DFT results

According to LAK on r²SCAN geometries, an O atom (bonded to 2 Ga and 1 Zn; 3.48 Å from the defect) at interstitial H (charge +1; as a hydroxyl; nearest metals Zn at 2.5 Å, In at 2.6 Å, Ga at 2.6 Å, Zn at 2.6 Å and Zn at 2.8 Å) in low-density amorphous InGaZnO₄ (4.75 g/cm³) (remark: such values missed their lab check; a learned potential made the glass; includes a lasting rearrangement of the glass; the sign means little, as η is near 1) has a ¹⁷O C_Q of 3.74 MHz. According to transition-state theory on r²SCAN+rVV10, the reaction O-[C3H9Si]* + Si2Cl6 → O-Si(SiCl3)Cl2* + [C3H9Si]Cl at a full inhibitor layer of (dimethylamino)trimethylsilane (bound by SiMe3(NMe2) + H* → SiC3H9* + C2H7N; 2.8 per nm²) on a-SiO₂ (4.1 OH/nm²) (surface cell area 1.45 nm², p = 10 Pa) (remark: not checked against measurements; an unconfirmed saddle; one patch of a glass that a learned potential made; the slab has a lower form; with estimated vibrations) has a log10 of the net rate per site in s⁻¹ at 250 °C, ignoring competing reactions of -18.1, a log10 of the net rate per site in s⁻¹ at 400 °C, ignoring competing reactions of -14.4 and a log10 of the net rate per site in s⁻¹ at 550 °C, ignoring competing reactions of -12.1.